DFT results

Q: What does HSE06 give for CaNi2Si (Pmmn, No. 59)?
A: The lowest optical phonon at the zone centre (negative if imaginary) is 100.0 cm⁻¹.

Q: What does MACE-MPA-0 (machine-learned potential) give for Ca2NbO4 (I4/mmm, No. 139)?
A: The lowest optical phonon at the zone centre (negative if imaginary) is -102.3 cm⁻¹.

Task: estimate the HSE06+D3 result for S2Se4SiSn2 (P3m1, No. 156) (pressure: 3 GPa).
Answer: lowest optical phonon at the zone centre (negative if imaginary) 25.83 cm⁻¹

Q: What does r2SCAN give for As2BGa (P-4m2, No. 115) (pressure: 9 GPa)?
A: The lowest optical phonon at the zone centre (negative if imaginary) is 109.7 cm⁻¹ and the lattice thermal conductivity across the c axis at 300 K is 79.24 W/(m K).

Task: estimate the HSE06 result for BCuRh2Sc (P4/mmm, No. 123).
Answer: lowest optical phonon at the zone centre (negative if imaginary) 67.89 cm⁻¹

Q: What does PBEsol give for Al2N3Sc (P3m1, No. 156) (pressure: 8 GPa)?
A: The lowest optical phonon at the zone centre (negative if imaginary) is 107.2 cm⁻¹, the mean lattice thermal conductivity at 300 K is 86.38 W/(m K), the lattice thermal conductivity across the c axis at 300 K is 110.4 W/(m K), the lattice thermal conductivity along the c axis at 300 K is 38.29 W/(m K) and the mean lattice thermal conductivity at 300 K with a single isotope of each element is 86.47 W/(m K).

Q: What does LDA give for Cu3Au-type MgPt3?
A: The lowest optical phonon at the zone centre (negative if imaginary) is 123.8 cm⁻¹.

Task: estimate the MACE-MPA-0 (machine-learned potential) result for Ni2PdSn4 (R-3m, No. 166) (pressure: 16 GPa).
Answer: lowest optical phonon at the zone centre (negative if imaginary) 94.18 cm⁻¹

Q: What does r2SCAN give for Ni2PdS4 (Cmmm, No. 65) (pressure: 3 GPa)?
A: The lowest optical phonon at the zone centre (negative if imaginary) is 104.3 cm⁻¹.

Q: What does PBEsol give for IrPdO4 (Cmmm)?
A: The lowest optical phonon at the zone centre (negative if imaginary) is -127.9 cm⁻¹.

Task: estimate the rVV10 result for HfNI (P4/nmm).
Answer: lowest optical phonon at the zone centre (negative if imaginary) -25.21 cm⁻¹

Task: estimate the PBEsol result for AlN2Sc (Pmc2_1, No. 26) (uniaxial [010] strain of +0.75%).
Answer: lowest optical phonon at the zone centre (negative if imaginary) 119.7 cm⁻¹, mean lattice thermal conductivity at 300 K 30.42 W/(m K) and mean lattice thermal conductivity at 300 K with a single isotope of each element 30.43 W/(m K)